unsupported (101) nanosheet comprising 10 cationic layers of orthorhombic Pca21-HfO2, uncapped clean surfaces, c-axis polar by r2SCAN+rVV10 (remark: not checked against measurements; it may have no barrier to the lower form; only metastable) -> polar displacement in the film's middle as a share of the bulk's (along the bulk's direction) 61 %, polar displacement of the cations relative to the anions in the film's middle (in-plane magnitude) 0.184 Å, polar displacement of the cations relative to the anions in the film's middle (toward the positive face) 0.065 Å
unsupported (001) nanosheet comprising 2 cationic layers of orthorhombic Pca21-Hf0.5Zr0.5O2, [001] polar axis, Hf and Zr on alternating atomic planes, coverage per 26 Å² of 1 OH⁻ (positive face) and 1 H⁺ (negative face) by r2SCAN+rVV10 (remark: not checked against measurements; it may have no barrier to the lower form; only metastable) -> polar displacement in the film's middle as a share of the bulk's (along the bulk's direction) 115 %, polar displacement of the cations relative to the anions in the film's middle (in-plane magnitude) 0.067 Å, polar displacement of the cations relative to the anions in the film's middle (toward the positive face) 0.333 Å